wurtzite AlN co-doped with B (12.5% of cation sites) and Y (12.5% of cation sites), stress-free, one quasi-random Al36B6Y6N48 cell by DFT (PBEsol) => static dielectric constant perpendicular to c at fixed strain 10.47, c-axis static dielectric constant, strain-clamped 12.44
wurtzite Al0.75Sc0.25N with 4.17% Mg on the cation sublattice and 4.17% O on the anion sublattice, stress-free, one quasi-random Al34Sc12Mg2N46O2 cell by hybrid DFT (HSE06) => static dielectric constant perpendicular to c at fixed strain 8.87, c-axis static dielectric constant, strain-clamped 12.07
w-Ga0.75Sc0.25N:B with B at 16.7% of cation sites, stress-free, one quasi-random Ga28Sc12B8N48 cell by DFT (PBEsol) (remark: not checked against measurements) => static dielectric constant perpendicular to c at fixed strain 12.07, c-axis static dielectric constant, strain-clamped 15.38
wurtzite-type Al0.75Sc0.25N containing Hf at 6.25% of cation sites and charge-balancing cation vacancies at 2.08% of cation sites, (0001) film at -2% biaxial strain, one quasi-random Al32Sc12Hf3N48 cell by DFT (LDA) (remark: not checked against measurements) => static dielectric constant perpendicular to c at fixed strain 9.69, c-axis static dielectric constant, strain-clamped 14.42
wurtzite GaN with Sc on 33.3% of the cation sites, stress-free, one quasi-random Ga32Sc16N48 cell by hybrid DFT (HSE06) (remark: not checked against measurements) => static dielectric constant perpendicular to c at fixed strain 10.28, c-axis static dielectric constant, strain-clamped 12.72
wurtzite AlN with Mg on 16.7% of the cation sites and Zr on 16.7% of the cation sites, stress-free, one quasi-random Al32Mg8Zr8N48 cell by DFT (PBEsol) => static dielectric constant perpendicular to c at fixed strain 10.05, c-axis static dielectric constant, strain-clamped 13.75
wurtzite AlN with In on 16.7% of the cation sites, (0001) film at 0% biaxial strain, one quasi-random Al40In8N48 cell by DFT (LDA) (remark: not checked against measurements) => static dielectric constant perpendicular to c at fixed strain 8.71, c-axis static dielectric constant, strain-clamped 10.12
wurtzite AlN co-doped with Sr (25% of cation sites) and Zr (25% of cation sites), stress-free, one quasi-random Al24Sr12Zr12N48 cell by r²SCAN+rVV10 => static dielectric constant perpendicular to c at fixed strain 12.84, c-axis static dielectric constant, strain-clamped 15.96
w-GaN with Be at 6.25% of the metal sites and charge-balancing vacancies at 2.08% of the N sites, stress-free, one quasi-random Ga45Be3N47 cell by hybrid DFT (HSE06) (remark: not checked against measurements) => static dielectric constant perpendicular to c at fixed strain 9.24, c-axis static dielectric constant, strain-clamped 10.15
wurtzite-type Al0.75Sc0.25N containing Ge at 6.25% of cation sites and charge-balancing cation vacancies at 2.08% of cation sites, stress-free, one quasi-random Al32Sc12Ge3N48 cell by hybrid DFT (HSE06) => static dielectric constant perpendicular to c at fixed strain 9.14, c-axis static dielectric constant, strain-clamped 12.00
wurtzite AlN co-doped with Li (2.08% of cation sites) and Hf (4.17% of cation sites), stress-free, one quasi-random Al45Hf2LiN48 cell by DFT (LDA) => static dielectric constant perpendicular to c at fixed strain 8.39, c-axis static dielectric constant, strain-clamped 10.28
wurtzite AlN co-doped with Mg (16.7% of cation sites) and Zr (16.7% of cation sites), (0001) film at 0% biaxial strain, one quasi-random Al32Mg8Zr8N48 cell by DFT (LDA) (remark: not checked against measurements) => static dielectric constant perpendicular to c at fixed strain 9.85, c-axis static dielectric constant, strain-clamped 13.54
w-BeO:Zn with Zn at 16.7% of cation sites, stress-free, one quasi-random Be40Zn8O48 cell by r²SCAN+rVV10 (remark: not checked against measurements) => static dielectric constant perpendicular to c at fixed strain 7.39, c-axis static dielectric constant, strain-clamped 8.28, electronic dielectric constant in the basal plane 3.14, high-frequency dielectric constant parallel to the c axis 3.21
wurtzite-type Zn0.67Mg0.33O containing Sn at 2.08% of cation sites and charge-balancing cation vacancies at 2.08% of cation sites, stress-free, one quasi-random Zn30Mg16SnO48 cell by DFT (PBEsol) (remark: not checked against measurements) => static dielectric constant perpendicular to c at fixed strain 8.19, c-axis static dielectric constant, strain-clamped 10.14
w-Al0.75Sc0.25N:In with In at 16.7% of cation sites, stress-free, one quasi-random Al28Sc12In8N48 cell by DFT (PBEsol) => static dielectric constant perpendicular to c at fixed strain 10.18, c-axis static dielectric constant, strain-clamped 12.90
w-Al0.67Sc0.33N with Mg at 18.8% of the metal sites and charge-balancing vacancies at 6.25% of the N sites, stress-free, one quasi-random Al23Sc16Mg9N45 cell by hybrid DFT (HSE06) => static dielectric constant perpendicular to c at fixed strain 9.13, c-axis static dielectric constant, strain-clamped 16.63
wurtzite GaN with 8.33% Zn on the cation sublattice and 8.33% O on the anion sublattice, stress-free, one quasi-random Ga44Zn4N44O4 cell by r²SCAN+rVV10 (remark: not checked against measurements) => static dielectric constant perpendicular to c at fixed strain 9.64, c-axis static dielectric constant, strain-clamped 10.67
w-Ga0.75Sc0.25N:Lu with Lu at 2.08% of cation sites, stress-free, one quasi-random Ga35Sc12LuN48 cell by r²SCAN+rVV10 (remark: not checked against measurements) => static dielectric constant perpendicular to c at fixed strain 10.45, c-axis static dielectric constant, strain-clamped 12.67
w-ZnO:Be with Be at 8.33% of cation sites, (0001) film at +1% biaxial strain, one quasi-random Zn44Be4O48 cell by DFT (PBEsol) (remark: not checked against measurements) => static dielectric constant perpendicular to c at fixed strain 9.87, c-axis static dielectric constant, strain-clamped 10.76
wurtzite-type Al0.75Sc0.25N containing Zr at 18.8% of cation sites and charge-balancing cation vacancies at 6.25% of cation sites, stress-free, one quasi-random Al24Sc12Zr9N48 cell by DFT (LDA) => static dielectric constant perpendicular to c at fixed strain 11.56, c-axis static dielectric constant, strain-clamped 31.69
wurtzite AlN with Zn on 16.7% of the cation sites and Hf on 16.7% of the cation sites, (0001) film at -3% biaxial strain, one quasi-random Al32Zn8Hf8N48 cell by DFT (LDA) (remark: not checked against measurements) => static dielectric constant perpendicular to c at fixed strain 9.75, c-axis static dielectric constant, strain-clamped 12.10
wurtzite GaN with Sc on 8.33% of the cation sites, (0001) film at -1% biaxial strain, one quasi-random Ga44Sc4N48 cell by DFT (LDA) (remark: not checked against measurements) => static dielectric constant perpendicular to c at fixed strain 9.81, c-axis static dielectric constant, strain-clamped 11.07
wurtzite GaN co-doped with Zn (16.7% of cation sites) and Nb (8.33% of cation sites), stress-free, one quasi-random Ga36Zn8Nb4N48 cell by DFT (r2SCAN) (remark: not checked against measurements) => static dielectric constant perpendicular to c at fixed strain 11.00, c-axis static dielectric constant, strain-clamped 12.45
w-AlN:Sc with Sc at 33.3% of cation sites, (0001) film at -3% biaxial strain, one quasi-random Al32Sc16N48 cell by DFT (PBEsol) (remark: not checked against measurements) => static dielectric constant perpendicular to c at fixed strain 9.76, c-axis static dielectric constant, strain-clamped 11.88